[PBE+D4] Ag2CaH2Cl2 [P4/mmm]: formation energy = -0.38 eV/atom
[PBE] FeNb₄GeSi₂ [I4/mcm]: volume = 15.6 Å3/atom